We ran rev-vdW-DF2 on Sr2Si5N8 [Pmn21] and found that its a-axis length is 5.727 angstrom, its b-axis length is 6.842 angstrom and its lattice parameter c is 9.371 angstrom.